CdZn2HgTe4 [#6]
functional: WC
remark: doubtful: it includes the strain energy of another functional's geometry
mixing energy relative to HgZn3Te4 and HgCd3Te4 in the Pmm2 structure: 3.406 meV/atom